Calculated properties

Crystal, Symmetry, Case, observed, Theory, Lattice parameter a [Å], c-axis lattice parameter [Å], Crystal density [g/cm³], Nearest-neighbor distance averaged over all atoms [Å]
MnTe, P63/mmc, at 1 GPa, "MnTe (NiAs type, P63/mmc) at ambient pressure: a = 4.12, c = 6.69 Å; MnTe (hexagonal, P63/mmc) at ambient pressure: density = 6 g/cm³ (298 K)", PBEsol, 3.957, 6.184, 7.229, 2.759